crystal	system	theory	remark	core-level Si 2p binding-energy shift (relative to the same atom without the defect) [eV]
SiO2 on Si3N4	Si atom (bonded to 4 N at 1.69 to 1.90 Å; 4.9 Å from the defect's centre; 2.4 Å into the amorphous Si3N4 from the interface) at a Si dangling bond (backed by three N) with Al in place of the Si (charge 0; 1.8 Å into the amorphous Si3N4 from the interface) in a stack	r²SCAN ΔSCF on HSE06 geometries	atoms' shifts narrowly missed their lab check; one small model of the interface; the frozen core made Si's shifts 12% too large in test molecules	0.00